First-principles data

crystal; symmetry; system; functional; remark; result; measured
RuSi₄P₄; P1; lead atom occupying a silicon lattice site (site 2 of 4), 1 in every 16 substituted; r2SCAN; -; ΔE_sub 1.75 eV; -
BaMgY₂O₅(100) slab; Immm; 5.6 Å thick; r2SCAN; -; surface energy γ 1.45 J/m^2; -
Ga₃BNP₃; Amm2; -; rev-vdW-DF2; -; calculated HOMO-LUMO energy gap ΔEHL 0.153 eV; -
BaV₂O₆; C2/m; neutral oxygen vacancy (site 2 of 3), 27-atom cell, μi = μi(pure element); HSE06; doubtful: it includes the strain energy of another functional's geometry; E_form 3.76 eV; -
CuBiSF₂(110) slab; Cmcm; 11.0 Å thick; PET-OMAD-S (machine-learned potential); -; surface energy γ 0.30 J/m^2; -
CaS₂C₂O₆F₆; R-3; -; rVV10; -; V/N 15.0 Å³ per atom; -
CdZnS₂(010) slab; Pna2₁; 11.9 Å thick; HSE06; -; electron affinity 3.69 eV; -
1T-ZrTe2; P-3m1; Sb substituting for Zr, 1 in 9; vdW-DF3-opt2; -; ΔE_sub 2.98 eV; -
Mo₃SnS₅Se₃; P3m1; neutral tin antisite on the sulfur site (site 1 of 5), 36-atom supercell; r2SCAN+rVV10; doubtful: the moment doesn't fit the electron count, so bands are partly filled on this k-mesh; "cell spin magnetic moment 1.241 Bohr magnetons; max. atomic spin moment ms 0.173 Bohr magnetons"; -
CaZrO₃; R3c; -; PBEsol; -; "lowest zone-center optical phonon frequency (negative if imaginary) 176.5 cm^-1; mean high-frequency relative permittivity 4.529; n∞ (orientational average) 2.128; birefringence (ne − no) -0.042"; CaZrO3 (orthorhombic perovskite, Pnma): refractive index = 2.05 (at 589 nm, least principal value)
CuBC₄N₄; P-43m; tellurium atom occupying a copper lattice site, 1 in every 4 substituted; HSE06; -; ΔE_sub 3.42 eV; -
Ag₅In; R32; magnesium atom occupying an indium lattice site, 1 in every 4 substituted; SevenNet-l3i5 (machine-learned potential); -; ΔE_sub -0.45 eV; -
La2CuO4; Cmce; Te substituting for Cu, 1 in 4; HSE06; -; near-Fermi-level density of states (DOS, window half-width ≈ 0.4 eV) 0.087 states/eV per atom; -
SrPdAuSn₂; Cmme; -; r2SCAN; -; "unit-cell parameter a 6.635 Å; b-axis length 6.669 Å; c lattice constant 10.87 Å"; -
HfZr2Ti4N7; R3m; O substituting for N (site 4 of 7), 14.3% O; r2SCAN+SOC; -; near-Fermi-level density of states (DOS, window half-width ≈ 0.4 eV) 0.411 states/eV per atom; -
InAl₃P₂As₂; Amm2; neutral arsenic vacancy (next to 4 Al), 32-atom supercell; r2SCAN; -; "cell spin magnetic moment 0.999 Bohr magnetons; max. atomic spin moment ms 0.077 Bohr magnetons"; -
GaSe; P-6m2; carbon atom occupying a selenium lattice site (site 1 of 2), 1 in every 16 substituted; rVV10; doubtful; ΔE_sub 3.73 eV; -
CaFe₂Si₂; I4/mmm; germanium atom occupying a silicon lattice site, 1 in every 10 substituted; LDA; -; "near-Fermi-level density of states (DOS, window half-width ≈ 0.4 eV) 0.911 states/eV per atom; spin polarisation in the vicinity of the Fermi level -46.12 %; cell spin magnetic moment 12.5 Bohr magnetons; max. atomic spin moment ms 1.332 Bohr magnetons"; -
Ta5NbMo6; Immm; (001) surface, 20.3 Å film; vdW-DF3-opt2; -; work function φ 4.82 eV; -
DyNi2P2; I4/mmm; -; PBEsol; -; "near-Fermi-level density of states (DOS, window half-width ≈ 0.2 eV) 1.652 states/eV per atom; spin polarisation in the vicinity of the Fermi level -77.77 %; max. atomic spin moment ms 4.629 Bohr magnetons"; -
Ca₂IrPt₃Al₄; C222; gallium atom occupying an aluminum lattice site (site 1 of 3), 1 in every 12 substituted; HSE06; -; near-Fermi-level density of states (DOS, window half-width ≈ 0.4 eV) 0.321 states/eV per atom; -
Hf₃Mn₂Fe(101) slab; P4/mmm; 11.8 Å thick; WC; -; magnetic moment per atom 0.40 μ_B/atom; -
Cu2HgSiSSe3; Cm; (010) surface, 4.0 Å film; PBEsol; -; calculated lowest direct band-gap energy E_dir 1.466 eV; -
CaSc₄Ni₅(110) slab; P4/mmm; 4.5 Å thick; vdW-DF3-opt2; doubtful: it includes the strain energy of another functional's geometry; surface energy γ 1.29 J/m^2; -